Crystal; Space group; System; Method; Remark; Result
barium nickel phosphide BaNi2P4; Immm; r2SCAN structure, axes a < b < c; HSE06 + Boltzmann transport with a constant relaxation time; the same calculation in r2SCAN missed its lab check on Hall coefficients for a constant mean free path; "ordinary R_H at 295 K (H ∥ a, low-field limit, negative if electron-like) 2.82 ×10⁻¹⁰ m³/C; weak-field ordinary Hall coefficient at 295 K with the magnetic field along the b axis 5.92 ×10⁻¹⁰ m³/C; low-field ordinary Hall coefficient R_H at 295 K for B ∥ c 1.25 ×10⁻¹⁰ m³/C; ordinary R_H at 295 K (low-field limit, directional average, negative if electron-like) 3.33 ×10⁻¹⁰ m³/C"
MgZn2-type KNa2; -; r2SCAN structure; LAK + Boltzmann transport with a constant mean free path; "the same calculation in r2SCAN missed its lab check; a lower, magnetic state may exist"; "ordinary R_H at 295 K (H ∥ a, low-field limit, negative if electron-like) -3.90 ×10⁻¹⁰ m³/C; low-field ordinary Hall coefficient R_H at 295 K for B ∥ c -2.00 ×10⁻¹⁰ m³/C; ordinary R_H at 295 K (low-field limit, directional average, negative if electron-like) -3.27 ×10⁻¹⁰ m³/C"
CaAg intermetallic; Cmcm; axes a < c < b; r²SCAN + Boltzmann transport with electron-phonon scattering; this method missed its lab check on Hall coefficients for a constant mean free path; "ordinary R_H at 295 K (H ∥ a, low-field limit, negative if electron-like) -1.09 ×10⁻¹⁰ m³/C; weak-field ordinary Hall coefficient at 295 K with the magnetic field along the b axis -0.495 ×10⁻¹⁰ m³/C; low-field ordinary Hall coefficient R_H at 295 K for B ∥ c -1.08 ×10⁻¹⁰ m³/C; ordinary R_H at 295 K (low-field limit, directional average, negative if electron-like) -0.888 ×10⁻¹⁰ m³/C; lattice-scattering-limited Hall mobility at 295 K based on averages over directions 8.1 cm2/V·s"
hafnium copper silicide Hf4CuSi4; C2/m; r2SCAN structure, axes b < c < a; LAK + Boltzmann transport with a constant mean free path; the same calculation in r2SCAN missed its lab check; ordinary R_H at 295 K (low-field limit, directional average, negative if electron-like) 6.37 ×10⁻¹⁰ m³/C
lanthanum palladium silicide La3Pd4Si4; Immm; r2SCAN structure, axes a < b < c; PBEsol + Boltzmann transport with a constant mean free path; "the same calculation in r2SCAN missed its lab check; so anisotropic that a polycrystal's value can lie far from the mean"; "ordinary R_H at 295 K (H ∥ a, low-field limit, negative if electron-like) 2.66 ×10⁻¹⁰ m³/C; weak-field ordinary Hall coefficient at 295 K with the magnetic field along the b axis 1.42 ×10⁻¹⁰ m³/C; low-field ordinary Hall coefficient R_H at 295 K for B ∥ c -0.475 ×10⁻¹⁰ m³/C; ordinary R_H at 295 K (low-field limit, directional average, negative if electron-like) 1.20 ×10⁻¹⁰ m³/C"
BiPd2O4; P-1; r2SCAN structure, axes a < b < c; r²SCAN + Boltzmann transport with a constant mean free path; "this method missed its lab check; it has a gap, or nearly one, in some functional, so may be no metal; a component's sign depends on the scattering that is assumed; so anisotropic that a polycrystal's value can lie far from the mean"; ordinary R_H at 295 K (low-field limit, directional average, negative if electron-like) -25.4 ×10⁻¹⁰ m³/C
AlB2-type YB2; P6/mmm; -; r²SCAN + Boltzmann transport with electron-phonon scattering; "this method missed its lab check on Hall coefficients for a constant mean free path; the functionals disagree on the Hall coefficient's sign"; "ordinary R_H at 295 K (H ∥ a, low-field limit, negative if electron-like) 0.730 ×10⁻¹⁰ m³/C; low-field ordinary Hall coefficient R_H at 295 K for B ∥ c -1.48 ×10⁻¹⁰ m³/C; ordinary R_H at 295 K (low-field limit, directional average, negative if electron-like) -0.007 ×10⁻¹⁰ m³/C"
AuAl intermetallic; P2_1/m; axes b < a < c; r²SCAN + Boltzmann transport with electron-phonon scattering; "this method missed its lab check on Hall coefficients for a constant mean free path; so anisotropic that a polycrystal's value can lie far from the mean"; ordinary R_H at 295 K (low-field limit, directional average, negative if electron-like) 0.124 ×10⁻¹⁰ m³/C
silver subfluoride (Ag2F); P-3m1; -; PBEsol + Boltzmann transport with electron-phonon scattering; "the same calculation in r2SCAN missed its lab check on Hall coefficients for a constant mean free path; so anisotropic that a polycrystal's value can lie far from the mean"; "ordinary R_H at 295 K (H ∥ a, low-field limit, negative if electron-like) -5.73 ×10⁻¹⁰ m³/C; low-field ordinary Hall coefficient R_H at 295 K for B ∥ c -2.40 ×10⁻¹⁰ m³/C; ordinary R_H at 295 K (low-field limit, directional average, negative if electron-like) -4.62 ×10⁻¹⁰ m³/C; lattice-scattering-limited Hall mobility at 295 K based on averages over directions 34 cm2/V·s"
PdAl2; Fm-3m; r2SCAN structure; HSE06 + Boltzmann transport with a constant mean free path; the same calculation in r2SCAN missed its lab check; ordinary Hall coefficient R_0 in the weak-field limit at 295 K (negative for electron-like carriers) 0.528 ×10⁻¹⁰ m³/C
LuNi2Al3 intermetallic; P6/mmm; r2SCAN structure; LAK + Boltzmann transport with a constant mean free path; "the same calculation in r2SCAN missed its lab check; the mean Hall coefficient's sign depends on the scattering that is assumed"; "ordinary R_H at 295 K (H ∥ a, low-field limit, negative if electron-like) 0.466 ×10⁻¹⁰ m³/C; low-field ordinary Hall coefficient R_H at 295 K for B ∥ c -11.6 ×10⁻¹⁰ m³/C; ordinary R_H at 295 K (low-field limit, directional average, negative if electron-like) -3.57 ×10⁻¹⁰ m³/C"
Sc2Pt3Si2; Pbam; r2SCAN structure, axes c < a < b; r²SCAN + Boltzmann transport with a constant mean free path; "this method missed its lab check; the mean Hall coefficient's sign depends on the scattering that is assumed; the bands' parts of the mean Hall coefficient nearly cancel, so unequal scattering could change even its sign; so anisotropic that a polycrystal's value can lie far from the mean"; "ordinary R_H at 295 K (H ∥ a, low-field limit, negative if electron-like) 19.1 ×10⁻¹⁰ m³/C; weak-field ordinary Hall coefficient at 295 K with the magnetic field along the b axis -18.8 ×10⁻¹⁰ m³/C; low-field ordinary Hall coefficient R_H at 295 K for B ∥ c -17.1 ×10⁻¹⁰ m³/C; ordinary R_H at 295 K (low-field limit, directional average, negative if electron-like) -5.56 ×10⁻¹⁰ m³/C"